Simulation summary

When Au on Mg's site in MgO in Fm-3m (net spin 1 μB at charge +2 and 2 μB at charge +1) is calculated with HSE06 (remark: the spin is unsure; such values missed their lab check), the structural relaxation energy of the q = +2 state from the atomic positions of the q = +1 state is 1.42 eV, the Huang–Rhys factor on the q = +2 potential energy surface, starting from the q = +1 structure is 20, the effective phonon energy ħΩ in charge state +2, along the +2/+1 configuration coordinate is 65 meV, the structural relaxation energy of the q = +1 state from the atomic positions of the q = +2 state is 1.61 eV, the Huang–Rhys factor on the q = +1 potential energy surface, starting from the q = +2 structure is 24 and the effective phonon energy ħΩ in charge state +1, along the +2/+1 configuration coordinate is 62 meV.

When the Mn_{i} defect in GaAl3P4 in P-43m (atomically ordered alloy) is calculated with HSE06 (remark: a lower state may be missing; this method missed its lab check on levels), the spectral width of the emission at room temperature (h⁺ capture, initial q = +1) is 0.23 eV.

We ran r²SCAN ΔSCF on r²SCAN+rVV10 geometries on an O atom (in OH; bonded to H, and to 3 Rh of the surface) of the adsorbed product of the step H2O → OH* + H* (H2O dissociates at a bond to H) on uncovered (111) face of rhodium (adsorbate coverage of 1.01 per nm²) (remark: not checked against measurements; the product may have lower forms) and found that its work-function-corrected O 1s binding energy shift vs. O with 2 bonded H neighbours in H2O vapour (Φ of the adsorbate-free surface added) is -3.57 eV, its initial-state O 1s binding energy shift (vs. O bound to 2 H in gaseous H2O, work function of the adsorbate-free surface added) is 1.83 eV and its final-state (FS) term of the O 1s CLS (ref. O bound to 2 H in H2O gas, adsorbate-free surface WF added) is -5.40 eV.

When a nearest-neighbor Sc_{Si}–V_{Si} pair in 4H-silicon carbide in P6_3mc (Si(k) and Si(k) sites, total magnetization 1 μ_B (q = 0) and 2 μ_B (q = -1)) is calculated with HISS (remark: the same atoms are lower as another defect; the spin is unsure; may be a broken-symmetry spin state; such values missed their lab check), the structural relaxation energy of the q = 0 state from the atomic positions of the q = -1 state is 0.57 eV, the Huang–Rhys factor on the q = 0 potential energy surface, starting from the q = -1 structure is 8.2, the effective phonon energy ħΩ in charge state 0, along the 0/-1 configuration coordinate is 64 meV, the structural relaxation energy of the q = -1 state from the atomic positions of the q = 0 state is 0.49 eV, the Huang–Rhys factor on the q = -1 potential energy surface, starting from the q = 0 structure is 7.6 and the effective phonon energy ħΩ in charge state -1, along the 0/-1 configuration coordinate is 58 meV.

We ran transition-state theory with Eckart tunneling on PW6B95-D3(BJ)//ωB97X-D3(BJ) on the gas-phase abstraction Mo(PhEt)2 + CH3 → Mo(cyclo[C(CH2CH2)CHCHCHCHCH])(PhEt) + CH4 (PhEt: ethylbenzene) (remark: not checked against measurements) and found that its log10 of the high-pressure-limit rate constant (cm³ molecule⁻¹ s⁻¹) at 100 °C is -17.8, its log10 of the high-pressure-limit rate constant (cm³ molecule⁻¹ s⁻¹) at 200 °C is -16.8, its log10 of the high-pressure-limit rate constant (cm³ molecule⁻¹ s⁻¹) at 300 °C is -16.1 and its log10 of the high-pressure-limit rate constant (cm³ molecule⁻¹ s⁻¹) at 400 °C is -15.6.

We ran r²SCAN molecular dynamics on one impact of a neutral 25 eV Ar atom on bare amorphous Al2O3 (incident along the normal, on a line that passes 0.79 Å from O 0.6 Å below the top and 0.88 Å from Al 1.2 Å below the top, slab at 0 K, depths below the host's highest atom, negative above it) (remark: one trajectory, not a mean; a learned potential made the glass) and found that its projectile kinetic energy Ek at time 56.5 fs is 1.54 eV, its projectile kinetic energy Ek at time 78 fs is 1.67 eV, its projectile kinetic energy Ek at time 99.2 fs is 1.71 eV, its projectile kinetic energy Ek at time 122.4 fs is 1.71 eV, its projectile kinetic energy Ek at time 143.9 fs is 1.72 eV and its projectile kinetic energy Ek at time 167 fs is 1.72 eV.

We ran PW6B95-D3(BJ)//ωB97X-D3(BJ) on the product complex of the gas-phase ligand exchange Zr(N(CH3)2)4 + Al(CH3)3 → Zr(N(CH3)2)3(CH3) + Al(N(CH3)2)(CH3)2 (S = 0) (remark: not checked against measurements) and found that its enthalpy at 298 K with respect to the infinitely separated reactants is -152.2 kJ/mol.

When the reaction GaCl3(g) → GaCl2* + Cl* (dissociative adsorption; GaCl2 goes to the N rest atom and Cl to the Al adatom) at an adatom and the nearest rest atom (bare Al and bare N) on clean AlN(000-1)-(2×2) surface with Al adatoms (1.00 nm² surface cell) is calculated with r²SCAN+rVV10, the R(Ga-N) in the transition-state geometry, new bond is 1.91 Å, the R(Cl-Al) in the transition-state geometry, new bond is 2.23 Å, the TS bond length of the Ga–Cl bond that is cleaved is 2.66 Å and the lower bound on ν‡ (imaginary mode, absolute value) is 177 1/cm.

When 2H-MoS2:Re (P63/mmc, [Re] = 7.7×10²⁰ cm⁻³, 4.17% of Mo sites) (bulk layered structure, periodically repeated neutral impurities, r2SCAN+rVV10 lattice of the pure host, spin-orbit coupling not included) is calculated with TASK on r²SCAN+rVV10 geometries (remark: the same calculation in HSE06 missed its lab check; the sampled k-points may miss some valleys), the optical m* for n-type carriers is 0.724 m_e and the ħω_p is 1.21 eV.

When the reaction in water of the H2F3⁻ anion with the silicon nitride model compound Si(NH2)(OH)2-NH2 to break the Si–N bond (associative attack at 1 molar etchant, with 3 more water molecules included explicitly) is calculated with LC-ωPBE-D3(BJ)/SMD//B3LYP-D4 (remark: this method missed its lab check), the ΔGRC relative to isolated reactants (T = 25 °C) is -14.6 kJ/mol, the Gibbs free energy of the first transition state (Si-F bond formation and H transfer) relative to the separated reactants at 25 °C is 20.7 kJ/mol, the ΔG(INT1, adduct) at 25 °C relative to separated reactants is -35.1 kJ/mol, the G(INT2, adduct) − G(separated reactants) at 25 °C is -36.6 kJ/mol, the G(TS2) − G(separated reactants) for Si–N bond breaking with H transfer at 25 °C is -16.7 kJ/mol and the free energy of the product complex with respect to the isolated reactants at 25 °C is -64.2 kJ/mol.

We ran r²SCAN+rVV10 on a single Ag atom adsorbed on Al(100) and found that its nearest-neighbour distance to Al at the preferred adsorption site is 2.58 Å, its elevation above the unadsorbed surface's outermost atom at the energetically lowest site is 1.45 Å and its abs(ms) of the adatom from Hirshfeld partitioning, lowest-energy adsorption site is 0.00 μ_B.

When the reaction N-H* + MoO2Cl2 → N-MoO2Cl* + HCl (first ligand exchange) on θ-TaN(0001), with a full layer of NH in the places of the next N (0.89 nm² cell) is calculated with transition-state theory on r²SCAN+rVV10 (remark: this method missed its lab check on barriers; a higher saddle may lie on the way; a lower path may exist; its electronic state is in doubt), the log10 of the reaction rate per free site in s⁻¹ from the gas at 1 Torr and 200 °C is 0.6, the log10 of the reaction rate per free site in s⁻¹ from the gas at 1 Torr and 300 °C is 0.6 and the log10 of the reaction rate per free site in s⁻¹ from the gas at 1 Torr and 400 °C is 0.6.

When the gas-phase protolysis GeCl3F + HF → GeCl2F2 + HCl is calculated with r²SCAN-D4//ωB97X-D3(BJ) (remark: the same calculation in ωB97M-V missed its lab check on activation energies), the enthalpy of activation at 298 K (singlet pathway, from separated reactants) is 77.8 kJ/mol.

We ran RPBE on r²SCAN geometries on Ge diffusing by the vacancy mechanism in TiTaN2 in I4_1/amd (ordered compound, not a random alloy, X_N–V_N pair (X = migrating atom)) (remark: not checked against measurements) and found that its solute–vacancy binding energy (positive = attractive) is 0.46 eV.

We ran ωB97M-V//ωB97X-D3(BJ) on the Pt(CO)2⁺ + THF + 2 e⁻ channel of gas-phase electron-impact ionization of Pt(CO)2(thf) (thf: tetrahydrofuran) (remark: not checked against measurements; far from the other functionals) and found that its thermochemical threshold Eth(0 K) is 8.99 eV.

We ran dielectric-dependent range-separated hybrid r²SCAN on B interstitial inside the layer of free-standing monolayer 1T-PtSe2 and found that its favored charge state with the Fermi energy at the gap centre is 0.00 e, its maximum stable charge state is 1 e and its most negative stable charge state is -1 e.